Calculated properties

When V2S (space group P4/nmm) is calculated with HSE06+D3(BJ), the mean density of states in a window of roughly ±0.2 eV centred on EF is 0.506 states/eV per atom.